{"compound": "indium niobium oxide (InNb₃O₉)", "space_group": "P2₁", "method": "HSE", "energy of formation [eV per atom]": -2.5}